Calculated properties

- cubic AlGaPdRu [F-43m]: MACE-MPA-0 (machine-learned potential) formation enthalpy -0.6 eV atom⁻¹
- orthorhombic BiZnTiLa2AsO2 [I2_12_12_1]: SevenNet-l3i5 (machine-learned potential) formation enthalpy -1.8 eV atom⁻¹
- tetragonal Zn3Ni2Rh [P4/mmm]: DFT-r2SCAN formation enthalpy -0.3 eV atom⁻¹
- Bi2OSF2 [Pmc21]: DFT-HSE06 (remark: doubtful: it includes the strain energy of another functional's geometry) formation enthalpy -1.5 eV atom⁻¹
- SrAg2GaSi [I4mm]: SOGGA formation enthalpy -0.3 eV atom⁻¹
- orthorhombic Cd2SnO4 (cadmium stannate) [Pbam]: DFT-HSE06 formation enthalpy -1.4 eV atom⁻¹
- tetragonal ordered Cs0.5K0.5MgSb0.75As0.25 [I4mm]: PET-MAD-S 1.6 (machine-learned potential) formation enthalpy -0.8 eV atom⁻¹
- monoclinic InScGaN3 [Cc]: vdW-DF-cx (remark: doubtful: it includes the strain energy of another functional's geometry) formation enthalpy -0.9 eV atom⁻¹
- VMoNi8 [P4/m]: DFT (LDA) (remark: doubtful: it includes the strain energy of another functional's geometry) formation enthalpy -0.1 eV atom⁻¹
- Ti3Si5C8 [P3m1]: DFT-PBEsol formation enthalpy -0.1 eV atom⁻¹
- tetragonal In3Os [P4_2/mnm]: rSCAN (remark: doubtful: it includes the strain energy of another functional's geometry) formation enthalpy -0.1 eV atom⁻¹
- Pb6SeS2Br6 [C2/m]: r2SCAN+rVV10 formation enthalpy -1.0 eV atom⁻¹
- tetragonal GaAu2CaGe [P4/nmm]: DFT-r2SCAN formation enthalpy -0.5 eV atom⁻¹
- rhombohedral Cu3Pd3Pt [R-3]: DFT-r2SCAN formation enthalpy -0.1 eV atom⁻¹
- rhombohedral IrKS2 [R3m]: optB86b-vdW (remark: doubtful: it includes the strain energy of another functional's geometry) formation enthalpy -0.8 eV atom⁻¹
- monoclinic ordered Mg0.5Cd0.5I2 [P2/m]: r2SCAN+D3(BJ) formation enthalpy -1.2 eV atom⁻¹